Relaxed structures from a DFT study of atomic H adsorbed on Si-terminated IrSi(011) (axes b < a < c) precovered with 12.7 F per nm²

They can include metastable forms and reference structures, such as a clean host or a free molecule. Learned potentials proposed many of the starting structures, and made any amorphous part.

A slab (F20HIr48Si48), relaxed in rev-vdW-DF2 with the first 48 atoms held:
117
Lattice="13.176 0 0 -5.5698 11.9409 0 0 0 22.5" pbc="T T F"
Si 6.923 2.416 6
Si -0.296 2.818 6
Si 2.237 5.401 6
Si 8.194 5.803 6
Si -2.449 8.386 6
Si 3.507 8.788 6
Si 6.04 11.371 6
Si -1.179 11.774 6
Ir 0.398 0.6 6.788
Ir 4.62 2.107 6.788
Ir 8.888 3.585 6.788
Ir -0.066 5.092 6.788
Ir 4.201 6.571 6.788
Ir 8.423 8.078 6.788
Ir -0.485 9.556 6.788
Ir 3.737 11.063 6.788
Ir 6.696 0.194 7.05
Ir 10.963 1.672 7.05
Ir 2.009 3.179 7.05
Ir 6.277 4.657 7.05
Ir -2.677 6.164 7.05
Ir 1.59 7.643 7.05
Ir 5.812 9.15 7.05
Ir -3.096 10.628 7.05
Si 2.703 0.961 7.837
Si 8.66 1.364 7.837
Si 11.193 3.947 7.837
Si 3.973 4.349 7.837
Si 6.506 6.932 7.837
Si -0.713 7.334 7.837
Si 1.82 9.917 7.837
Si 7.777 10.319 7.837
Si 12.434 0.724 8.916
Si 5.215 1.126 8.916
Si 7.747 3.709 8.916
Si 0.528 4.111 8.916
Si 3.061 6.694 8.916
Si 9.018 7.096 8.916
Si -1.625 9.68 8.916
Si 4.331 10.082 8.916
Ir 10.131 0.415 9.704
Ir 1.222 1.894 9.704
Ir 5.444 3.401 9.704
Ir 9.712 4.879 9.704
Ir 0.758 6.386 9.704
Ir 5.025 7.864 9.704
Ir -3.929 9.371 9.704
Ir 0.339 10.849 9.704
Ir -1.364 2.942 9.91
Ir 2.807 4.479 9.881
Ir 2.407 8.887 9.923
Ir 6.623 10.46 9.933
Ir 7.511 1.518 9.967
Ir 7.124 5.974 9.981
Ir -1.85 7.461 9.98
Ir -2.241 11.909 10.024
Si 3.487 2.313 10.623
Si 9.56 2.66 10.681
Si -1.161 5.239 10.703
Si 4.773 5.668 10.679
Si 7.284 8.282 10.666
Si 0.171 8.616 10.71
Si 2.633 11.197 10.655
Si -4.571 11.636 10.721
Si 1.423 5.292 11.848
Si -3.319 8.164 11.832
Si 5.075 11.277 11.847
Si 5.905 2.341 11.916
Si 8.475 4.895 11.856
Si 3.696 7.979 11.871
Si -0.949 10.846 11.936
Si 0.081 1.9 12.023
Ir 6.638 0.095 12.312
Ir 10.898 1.63 12.34
Ir 6.142 4.611 12.344
Ir 2.069 3.055 12.414
Ir -3.3 10.47 12.363
Ir 4.004 1.147 12.526
Ir 8.184 2.593 12.544
Ir -2.733 5.865 12.513
Ir 5.799 8.98 12.453
Ir 7.916 7.169 12.646
Ir -1.112 8.64 12.585
Ir -0.545 4.268 12.667
Ir 3.748 5.804 12.712
Ir 1.375 7.586 12.65
Ir 3.165 10.341 12.692
Ir 7.29 11.484 12.716
Si 8.6 0.496 13.866
Si 5.157 7.224 14.017
Si 7.676 9.349 13.955
Si 0.133 6.027 14.065
H 8.564 7.51 14.077
F -3.869 9.67 14.4
F 10.115 0.94 14.461
Si 2.875 3.049 14.607
F 8.9 3.694 14.566
Si 10.025 4.934 14.629
F 4.01 1.818 14.726
F 6.275 6.33 14.801
Si 1.326 8.64 14.762
Si 0.017 0.455 14.864
F 3.841 4.321 14.913
F -0.033 9.524 14.899
F -0.357 2.01 14.985
F -0.958 6.802 14.992
F 2.493 9.728 15.037
F 1.083 5.334 15.164
F 1.543 0.328 15.328
F 7.823 0.544 15.271
F 4.315 7.793 15.258
F 11.201 4.196 15.425
F 7.181 9.085 15.454
F 9.348 5.913 15.692
F 2.051 2.889 15.946
F 6.742 11.702 15.99
F 1.386 7.779 16.092

A slab (F20HIr48Si48), relaxed in rev-vdW-DF2 with the first 48 atoms held:
117
Lattice="13.176 0 0 -5.5698 11.9409 0 0 0 22.5" pbc="T T F"
Si 6.923 2.416 6
Si -0.296 2.818 6
Si 2.237 5.401 6
Si 8.194 5.803 6
Si -2.449 8.386 6
Si 3.507 8.788 6
Si 6.04 11.371 6
Si -1.179 11.774 6
Ir 0.398 0.6 6.788
Ir 4.62 2.107 6.788
Ir 8.888 3.585 6.788
Ir -0.066 5.092 6.788
Ir 4.201 6.571 6.788
Ir 8.423 8.078 6.788
Ir -0.485 9.556 6.788
Ir 3.737 11.063 6.788
Ir 6.696 0.194 7.05
Ir 10.963 1.672 7.05
Ir 2.009 3.179 7.05
Ir 6.277 4.657 7.05
Ir -2.677 6.164 7.05
Ir 1.59 7.643 7.05
Ir 5.812 9.15 7.05
Ir -3.096 10.628 7.05
Si 2.703 0.961 7.837
Si 8.66 1.364 7.837
Si 11.193 3.947 7.837
Si 3.973 4.349 7.837
Si 6.506 6.932 7.837
Si -0.713 7.334 7.837
Si 1.82 9.917 7.837
Si 7.777 10.319 7.837
Si 12.434 0.724 8.916
Si 5.215 1.126 8.916
Si 7.747 3.709 8.916
Si 0.528 4.111 8.916
Si 3.061 6.694 8.916
Si 9.018 7.096 8.916
Si -1.625 9.68 8.916
Si 4.331 10.082 8.916
Ir 10.131 0.415 9.704
Ir 1.222 1.894 9.704
Ir 5.444 3.401 9.704
Ir 9.712 4.879 9.704
Ir 0.758 6.386 9.704
Ir 5.025 7.864 9.704
Ir -3.929 9.371 9.704
Ir 0.339 10.849 9.704
Ir 11.777 2.906 9.905
Ir 2.781 4.431 9.906
Ir 2.404 8.877 9.906
Ir 6.592 10.412 9.915
Ir 7.517 1.537 9.997
Ir 7.133 5.965 9.972
Ir -1.849 7.5 9.979
Ir -2.254 11.927 9.963
Si -1.153 5.235 10.614
Si 4.785 5.645 10.614
Si 2.656 11.205 10.618
Si 3.482 2.298 10.71
Si 9.563 2.639 10.71
Si 7.294 8.286 10.71
Si 0.187 8.609 10.715
Si -4.589 11.614 10.668
Si -0.087 1.934 11.818
Si 1.358 5.214 11.825
Si 3.719 7.913 11.824
Si 5.185 11.202 11.835
Si 5.997 2.231 11.924
Si 8.406 4.92 11.908
Si -3.356 8.217 11.911
Si -0.962 10.871 11.901
Ir 6.061 4.524 12.311
Ir -2.708 5.925 12.307
Ir 1.091 11.88 12.31
Ir -3.258 10.477 12.35
Ir 4.069 1.14 12.58
Ir 10.715 1.603 12.628
Ir 8.232 2.707 12.559
Ir 2.023 2.938 12.63
Ir -0.63 4.225 12.58
Ir 3.659 5.699 12.585
Ir 7.894 7.127 12.577
Ir 1.363 7.543 12.621
Ir -1.11 8.656 12.576
Ir 5.832 8.896 12.62
Ir 3.19 10.206 12.584
Ir 7.469 11.698 12.662
H -3.275 10.354 13.944
Si 9.4 0.042 13.973
Si 0.021 6.008 13.967
Si 4.994 7.041 13.971
Si 1.114 1.181 14.056
Si 10.491 2.692 14.705
Si 3.048 3.265 14.732
F 8.986 3.4 14.727
Si 1.229 8.612 14.718
Si 6.846 9.213 14.719
F 8.14 0.711 14.768
F 4.363 2.284 14.825
F 6.156 6.219 14.772
F -1.212 6.731 14.759
F 8.178 8.252 14.799
F -0.185 9.451 14.78
F 2.202 0.497 15.032
F 0.046 1.774 15.113
F -1.764 3.954 15.077
F 3.696 4.705 15.056
F 2.304 9.753 15.084
F 7.433 10.674 15.068
F 0.864 5.325 15.152
F 4.017 7.528 15.151
F 4.702 11.332 15.156
F 1.186 7.749 16.048
F 10.483 1.854 16.051
F 2.247 2.978 16.071
F 6.073 8.843 16.054

A slab (F20HIr48Si48), relaxed in rev-vdW-DF2 with the first 48 atoms held:
117
Lattice="13.176 0 0 -5.5698 11.9409 0 0 0 22.5" pbc="T T F"
Si 6.923 2.416 6
Si -0.296 2.818 6
Si 2.237 5.401 6
Si 8.194 5.803 6
Si -2.449 8.386 6
Si 3.507 8.788 6
Si 6.04 11.371 6
Si -1.179 11.774 6
Ir 0.398 0.6 6.788
Ir 4.62 2.107 6.788
Ir 8.888 3.585 6.788
Ir -0.066 5.092 6.788
Ir 4.201 6.571 6.788
Ir 8.423 8.078 6.788
Ir -0.485 9.556 6.788
Ir 3.737 11.063 6.788
Ir 6.696 0.194 7.05
Ir 10.963 1.672 7.05
Ir 2.009 3.179 7.05
Ir 6.277 4.657 7.05
Ir -2.677 6.164 7.05
Ir 1.59 7.643 7.05
Ir 5.812 9.15 7.05
Ir -3.096 10.628 7.05
Si 2.703 0.961 7.837
Si 8.66 1.364 7.837
Si 11.193 3.947 7.837
Si 3.973 4.349 7.837
Si 6.506 6.932 7.837
Si -0.713 7.334 7.837
Si 1.82 9.917 7.837
Si 7.777 10.319 7.837
Si 12.434 0.724 8.916
Si 5.215 1.126 8.916
Si 7.747 3.709 8.916
Si 0.528 4.111 8.916
Si 3.061 6.694 8.916
Si 9.018 7.096 8.916
Si -1.625 9.68 8.916
Si 4.331 10.082 8.916
Ir 10.131 0.415 9.704
Ir 1.222 1.894 9.704
Ir 5.444 3.401 9.704
Ir 9.712 4.879 9.704
Ir 0.758 6.386 9.704
Ir 5.025 7.864 9.704
Ir -3.929 9.371 9.704
Ir 0.339 10.849 9.704
Ir -1.362 2.942 9.908
Ir 2.802 4.477 9.875
Ir 7.106 5.94 9.91
Ir 2.408 8.89 9.928
Ir 7.516 1.514 9.973
Ir -1.859 7.467 9.991
Ir 6.621 10.452 9.96
Ir -2.231 11.919 9.999
Si 3.487 2.316 10.627
Si 9.567 2.66 10.681
Si -1.161 5.24 10.698
Si 4.776 5.668 10.654
Si 7.304 8.253 10.691
Si 0.166 8.619 10.717
Si 2.644 11.189 10.663
Si -4.562 11.627 10.677
Si 8.476 4.906 11.838
Si 1.407 5.295 11.835
Si 5.928 2.318 11.896
Si 3.708 7.973 11.879
Si -3.341 8.156 11.928
Si 5.103 11.302 11.851
Si 0.098 1.894 12.024
Si -0.967 10.852 11.97
Ir 6.643 0.079 12.319
Ir 10.908 1.652 12.347
Ir 6.146 4.589 12.308
Ir -3.332 10.456 12.336
Ir 2.089 3.075 12.42
Ir 4.027 1.161 12.528
Ir 8.189 2.598 12.542
Ir -2.722 5.861 12.503
Ir 5.786 8.95 12.505
Ir 7.883 7.113 12.601
Ir 1.379 7.581 12.644
Ir -1.114 8.645 12.603
Ir -0.542 4.261 12.665
Ir 3.738 5.771 12.673
Ir 3.19 10.362 12.707
Ir 7.352 11.489 12.751
Si 8.644 0.516 13.863
H 8.373 7.818 13.936
Si 5.224 7.095 13.96
Si 0.135 6.023 14.061
F 10.154 1.021 14.445
Si 6.482 9.945 14.479
Si 2.956 3.114 14.603
F 8.864 3.715 14.55
Si 10.016 4.935 14.613
F 4.201 1.989 14.67
F 6.361 6.16 14.692
Si 0.429 0.457 14.793
Si 1.389 8.615 14.764
F 2.039 0.382 14.898
F 3.813 4.451 14.942
F 0.08 9.553 14.948
F -0.073 1.962 14.997
F -0.945 6.801 14.998
F 2.615 9.645 15.014
F 1.072 5.304 15.157
F 7.882 0.532 15.276
F 4.452 7.618 15.272
F 11.186 4.146 15.377
F 7.475 9.152 15.448
F 5.318 10.475 15.43
F 9.372 5.915 15.69
F 2.196 2.85 15.967
F 1.454 7.736 16.082
F 7.583 11.708 16.164

A slab (F20HIr48Si48), relaxed in rev-vdW-DF2 with the first 48 atoms held:
117
Lattice="13.176 0 0 -5.5698 11.9409 0 0 0 22.5" pbc="T T F"
Si 6.923 2.416 6
Si -0.296 2.818 6
Si 2.237 5.401 6
Si 8.194 5.803 6
Si -2.449 8.386 6
Si 3.507 8.788 6
Si 6.04 11.371 6
Si -1.179 11.774 6
Ir 0.398 0.6 6.788
Ir 4.62 2.107 6.788
Ir 8.888 3.585 6.788
Ir -0.066 5.092 6.788
Ir 4.201 6.571 6.788
Ir 8.423 8.078 6.788
Ir -0.485 9.556 6.788
Ir 3.737 11.063 6.788
Ir 6.696 0.194 7.05
Ir 10.963 1.672 7.05
Ir 2.009 3.179 7.05
Ir 6.277 4.657 7.05
Ir -2.677 6.164 7.05
Ir 1.59 7.643 7.05
Ir 5.812 9.15 7.05
Ir -3.096 10.628 7.05
Si 2.703 0.961 7.837
Si 8.66 1.364 7.837
Si 11.193 3.947 7.837
Si 3.973 4.349 7.837
Si 6.506 6.932 7.837
Si -0.713 7.334 7.837
Si 1.82 9.917 7.837
Si 7.777 10.319 7.837
Si 12.434 0.724 8.916
Si 5.215 1.126 8.916
Si 7.747 3.709 8.916
Si 0.528 4.111 8.916
Si 3.061 6.694 8.916
Si 9.018 7.096 8.916
Si -1.625 9.68 8.916
Si 4.331 10.082 8.916
Ir 10.131 0.415 9.704
Ir 1.222 1.894 9.704
Ir 5.444 3.401 9.704
Ir 9.712 4.879 9.704
Ir 0.758 6.386 9.704
Ir 5.025 7.864 9.704
Ir -3.929 9.371 9.704
Ir 0.339 10.849 9.704
Ir 7.468 1.45 9.909
Ir -1.369 2.968 9.902
Ir -1.897 7.41 9.91
Ir 6.617 10.466 9.927
Ir -2.269 11.896 9.923
Ir 2.827 4.485 9.999
Ir 7.119 5.945 9.992
Ir 2.463 8.944 10.008
Si 9.477 2.652 10.612
Si 0.108 8.629 10.62
Si 3.527 2.252 10.735
Si -1.181 5.252 10.731
Si 4.866 5.615 10.698
Si 7.32 8.271 10.658
Si 2.59 11.264 10.712
Si -4.526 11.631 10.676
Si 6.084 2.216 11.815
Si 8.43 4.87 11.812
Si -3.34 8.201 11.834
Si -0.972 10.957 11.843
Si -0.001 1.974 11.894
Si 1.293 5.181 11.895
Si 3.792 7.835 11.906
Si 5.075 11.237 11.871
Ir 10.814 1.592 12.284
Ir 1.376 7.491 12.305
Ir 5.924 9.02 12.417
Ir 2.001 2.933 12.512
Ir 3.514 5.612 12.542
Ir 7.895 7.039 12.514
Ir 3.239 10.037 12.547
Ir -3.345 10.465 12.455
Ir 7.278 11.651 12.509
Ir 8.374 2.718 12.614
Ir 6.04 4.579 12.635
Ir -2.619 5.926 12.602
Ir -1.039 8.716 12.573
Ir 1.201 11.847 12.64
Ir 4.169 1.277 12.73
Ir -0.594 4.153 12.651
Si 7.987 9.663 13.805
Si 9.776 4.082 13.971
Si 0.251 10.047 14.011
H -3.045 10.784 13.994
Si 5.08 2.939 14.149
F 8.387 8.127 14.418
Si 5.58 5.875 14.556
Si -1.573 6.5 14.648
Si 7.914 0.091 14.688
Si 1.557 2.208 14.709
F 10.966 3.188 14.662
F 0.055 6.526 14.653
F 5.877 7.47 14.667
F 3.52 10.85 14.724
F 0.193 1.322 14.812
F 3.926 6.037 14.753
F 1.349 9.182 14.84
F 8.837 1.377 14.975
F 6.231 2.345 15.114
F 4.053 3.513 15.247
F 8.884 4.574 15.208
F -1.978 7.977 15.15
F 7.681 10.312 15.241
F -0.695 10.658 15.153
F 2.632 1.182 15.333
F 1.311 3.371 15.771
F 6.108 5.331 15.948
F -1.884 5.579 15.91
F 1.589 11.792 16.06

A slab (F20Ir48Si48), relaxed in rev-vdW-DF2 with the first 48 atoms held:
116
Lattice="13.176 0 0 -5.5698 11.9409 0 0 0 22.5" pbc="T T F"
Si 6.923 2.416 6
Si -0.296 2.818 6
Si 2.237 5.401 6
Si 8.194 5.803 6
Si -2.449 8.386 6
Si 3.507 8.788 6
Si 6.04 11.371 6
Si -1.179 11.774 6
Ir 0.398 0.6 6.788
Ir 4.62 2.107 6.788
Ir 8.888 3.585 6.788
Ir -0.066 5.092 6.788
Ir 4.201 6.571 6.788
Ir 8.423 8.078 6.788
Ir -0.485 9.556 6.788
Ir 3.737 11.063 6.788
Ir 6.696 0.194 7.05
Ir 10.963 1.672 7.05
Ir 2.009 3.179 7.05
Ir 6.277 4.657 7.05
Ir -2.677 6.164 7.05
Ir 1.59 7.643 7.05
Ir 5.812 9.15 7.05
Ir -3.096 10.628 7.05
Si 2.703 0.961 7.837
Si 8.66 1.364 7.837
Si 11.193 3.947 7.837
Si 3.973 4.349 7.837
Si 6.506 6.932 7.837
Si -0.713 7.334 7.837
Si 1.82 9.917 7.837
Si 7.777 10.319 7.837
Si 12.434 0.724 8.916
Si 5.215 1.126 8.916
Si 7.747 3.709 8.916
Si 0.528 4.111 8.916
Si 3.061 6.694 8.916
Si 9.018 7.096 8.916
Si -1.625 9.68 8.916
Si 4.331 10.082 8.916
Ir 10.131 0.415 9.704
Ir 1.222 1.894 9.704
Ir 5.444 3.401 9.704
Ir 9.712 4.879 9.704
Ir 0.758 6.386 9.704
Ir 5.025 7.864 9.704
Ir -3.929 9.371 9.704
Ir 0.339 10.849 9.704
Ir 7.47 1.451 9.909
Ir -1.365 2.969 9.911
Ir -1.901 7.415 9.909
Ir 6.616 10.463 9.929
Ir -2.262 11.906 9.915
Ir 2.827 4.485 9.991
Ir 7.119 5.946 9.992
Ir 2.463 8.945 10.009
Si 9.481 2.651 10.614
Si 0.107 8.633 10.62
Si 3.53 2.255 10.742
Si -1.186 5.26 10.727
Si 4.863 5.615 10.695
Si 7.321 8.273 10.658
Si 2.589 11.265 10.712
Si -4.514 11.618 10.686
Si 6.094 2.215 11.818
Si 8.438 4.875 11.812
Si 0.008 1.956 11.906
Si 1.286 5.186 11.892
Si 3.79 7.834 11.903
Si -3.345 8.215 11.857
Si -1.001 10.977 11.852
Si 5.076 11.224 11.874
Ir 10.818 1.581 12.284
Ir 1.371 7.497 12.307
Ir 5.917 9.014 12.416
Ir -3.348 10.48 12.423
Ir 2.003 2.942 12.515
Ir 3.509 5.608 12.538
Ir 7.891 7.041 12.514
Ir 3.227 10.034 12.546
Ir 7.282 11.637 12.519
Ir 8.383 2.725 12.615
Ir -0.601 4.144 12.635
Ir 6.048 4.594 12.632
Ir -2.615 5.935 12.606
Ir -1.049 8.723 12.568
Ir 1.185 11.837 12.637
Ir 4.173 1.309 12.758
Si 8.053 9.708 13.858
Si 9.786 4.087 13.976
Si 0.203 10.064 14.025
Si 5.123 2.965 14.167
F 8.346 8.124 14.422
Si 5.569 5.939 14.514
F 0.061 6.539 14.648
F 5.782 7.564 14.575
Si 7.904 0.075 14.68
Si 1.58 2.235 14.722
F 10.973 3.192 14.667
Si -1.567 6.509 14.652
F 3.49 10.811 14.721
F 3.919 6.028 14.764
F 0.193 1.403 14.868
F 1.288 9.207 14.876
F 8.861 1.34 14.951
F 6.297 2.365 15.103
F -0.755 10.701 15.141
F 8.892 4.577 15.212
F -1.985 7.975 15.171
F 2.65 1.173 15.297
F 4.121 3.519 15.292
F 7.722 10.316 15.306
F 1.413 3.405 15.789
F 6.166 5.476 15.907
F -1.866 5.573 15.907
F 1.579 11.802 16.056
